{"formula": "clean InP(110) with adsorbed WF₆", "case": "molecular adsorption, coverage 0.68 nm⁻²", "xc": "r2SCAN+rVV10", "shortest bond length between an W atom of the adsorbate and an P atom of the surface [angstrom]": 2.71, "maximum change in W–F bond length upon adsorption [angstrom]": 0.103}